First-principles data

## Ba3Sr2Ge3 [P1]
r2SCAN, from the Fermi surface results
⟨ωp⟩: 1.50 eV

## Lu3Y2Ge3 [Amm2]
r2SCAN, from the Fermi surface results
⟨ωp⟩: 1.91 eV